Calculations on Cu2MgSiS4 (Pmn21) with PBE yield a volumetric mass density of 3.35 g/cm³, a formation energy ΔE<sub>cp</sub> relative to the most competing phases of -1 meV per atom and a cohesive energy per atom of 3.88 eV/atom. In experiments on it, the density is 3.392 g/cm³ (orthorhombic, from X-ray cell).